DFT results

When a barium atom occupying a hafnium lattice site paired with an oxygen vacancy (Ba_{Hf}–V_{O}) in baddeleyite-type HfO₂ (at the O site with 3 Hf neighbors (average distance 2.08 Å), spin moment 0 μB in the +2 charge state and 1 μB in the +1 charge state) is calculated with DD-r2SCAN (remark: one charge is never the lowest (negative U); one vibration describes it poorly; from an extrapolated curve; such values missed their lab check), the Huang Rhys factor (charge +2, from the geometry of charge +1) is 51. When a zinc vacancy (V_{Zn}) in sphalerite (ZnS) (spin magnetic moments of 0 and 1 μB in charge states 0 and -1, respectively) is calculated with hybrid DFT (HSE06) (remark: one charge is never the lowest (negative U); one vibration describes it poorly; from an extrapolated curve; such values missed their lab check), the Huang Rhys factor (charge 0, from the geometry of charge -1) is 35. When P on Al's site in wurtzite AlN (P63mc) (net spin 1 μB at charge +1 and 0 μB at charge 0, in a metastable form at charge 0) is calculated with hybrid DFT (HSE06) (remark: one charge is never the lowest (negative U); one vibration describes it poorly; such values missed their lab check), the Huang Rhys factor (charge +1, from the geometry of charge 0) is 38, the effective phonon energy (charge +1, along the +1/0 configuration coordinate) is 52 meV, the Huang Rhys factor (charge 0, from the geometry of charge +1) is 48, the effective phonon energy (charge 0, along the +1/0 configuration coordinate) is 43 meV and the emission width at 0 K (hole capture at charge 0) is 0.54 eV. When a boron interstitial (Bᵢ) in alpha-quartz SiO₂ (P3₂21) (spin magnetic moments of 0 and 1 μB in charge states +3 and +2, respectively) is calculated with DFT (r2SCAN) (remark: one charge is never the lowest (negative U); an unsure charge correction; one vibration describes it poorly; such values missed their lab check), the Huang Rhys factor (charge +3, from the geometry of charge +2) is 50, the effective phonon energy (charge +3, along the +3/+2 configuration coordinate) is 64 meV and the effective phonon energy (charge +2, along the +3/+2 configuration coordinate) is 45 meV. When Pt on Al's site in α-Al2O3 (R-3c) (net spin 1 μB at charge -4 and 0 μB at charge -5) is calculated with hybrid DFT (HSE06) (remark: it has rearranged away from the named sites; one charge is never the lowest (negative U); the same atoms are lower as another defect; an unsure charge correction; one vibration describes it poorly; such values missed their lab check), the Huang Rhys factor (charge -4, from the geometry of charge -5) is 39, the effective phonon energy (charge -4, along the -4/-5 configuration coordinate) is 42 meV, the Huang Rhys factor (charge -5, from the geometry of charge -4) is 42, the effective phonon energy (charge -5, along the -4/-5 configuration coordinate) is 49 meV and the emission width at 0 K (hole capture at charge -5) is 0.51 eV. When a boron atom occupying a gallium lattice site paired with an arsenic vacancy (B_{Ga}–V_{As}) in zinc-blende GaAs (F4̄3m) (μ_tot(q = 0) = 1 μB, μ_tot(q = -1) = 0 μB, q = 0 in a metastable atomic configuration) is calculated with DD-r2SCAN (remark: the same atoms are lower as another defect; a lower electronic state was found; the pair isn't bound at some charges; one vibration describes it poorly; such values missed their lab check), the Huang Rhys factor (charge 0, from the geometry of charge -1) is 44, the effective phonon energy (charge 0, along the 0/-1 configuration coordinate) is 9 meV, the Huang Rhys factor (charge -1, from the geometry of charge 0) is 36, the effective phonon energy (charge -1, along the 0/-1 configuration coordinate) is 14 meV and the emission width at 0 K (hole capture at charge -1) is 0.12 eV. We ran hybrid DFT (HSE06) on a hydrogen interstitial paired with a hydrogen interstitial (Hᵢ–Hᵢ) in β-Si₃N₄ (P6₃/m) (spin magnetic moments of 0 and 1 μB in charge states +2 and +1, respectively) (remark: one charge is never the lowest (negative U); the pair isn't bound at some charges; one vibration describes it poorly; such values missed their lab check) and found that its Huang Rhys factor (charge +2, from the geometry of charge +1) is 32, its effective phonon energy (charge +2, along the +2/+1 configuration coordinate) is 136 meV and its effective phonon energy (charge +1, along the +2/+1 configuration coordinate) is 79 meV. We ran hybrid DFT (HSE06) on Mg on In's site next to a vacancy of In in bixbyite In2O3 (Ia-3) (on the In site with 6 O neighbours at a mean 2.18 Å and the In site with 6 O neighbours at a mean 2.19 Å, net spin 0 μB at charge -2 and 1 μB at charge -3, in a metastable form at charge -2) (remark: one charge is never the lowest (negative U); a lower electronic state was found; the pair isn't bound at some charges; one vibration describes it poorly; from an extrapolated curve; such values missed their lab check) and found that its Huang Rhys factor (charge -3, from the geometry of charge -2) is 120. We ran DFT (r2SCAN) on a cadmium vacancy (V_{Cd}) in zinc-blende CdTe (F4̄3m) (spin magnetic moments of 0 and 1 μB in charge states 0 and -1, respectively) (remark: the spin is unsure; one charge is never the lowest (negative U); one vibration describes it poorly; from an extrapolated curve; such values missed their lab check) and found that its Huang Rhys factor (charge 0, from the geometry of charge -1) is 66. When an arsenic atom occupying a silicon lattice site paired with a hydrogen interstitial (As_{Si}–Hᵢ) in 4H-SiC (hexagonal Si site, spin moment 0 μB in charge state +2 and 1 μB in charge state +1, metastable in charge state +1) is calculated with hybrid DFT (HSE06) (remark: one charge is never the lowest (negative U); the pair isn't bound at some charges; one vibration describes it poorly; from an extrapolated curve; such values missed their lab check), the Huang Rhys factor (charge +1, from the geometry of charge +2) is 17. We ran DFT (r2SCAN) on a gallium interstitial (Gaᵢ) in zinc-blende GaP (F4̄3m) (spin magnetic moments of 0 and 1 μB in charge states +1 and 0, respectively) (remark: one charge is never the lowest (negative U); one vibration describes it poorly; from an extrapolated curve; such values missed their lab check) and found that its Huang Rhys factor (charge 0, from the geometry of charge +1) is 51. We ran DD-r2SCAN on N on O's site next to a vacancy of Ga in beta-Ga2O3 (C2/m) (on the Ga site with 4 O neighbours at a mean 1.84 Å and the O site with 3 Ga neighbours at a mean 1.87 Å, net spin 1 μB at charge +1 and 2 μB at charge 0, in a metastable form at charge +1) (remark: it has rearranged away from the named sites; the same atoms are lower as another defect; one charge is never the lowest (negative U); one vibration describes it poorly; such values missed their lab check) and found that its Huang Rhys factor (charge +1, from the geometry of charge 0) is 27, its effective phonon energy (charge +1, along the +1/0 configuration coordinate) is 91 meV and its effective phonon energy (charge 0, along the +1/0 configuration coordinate) is 51 meV.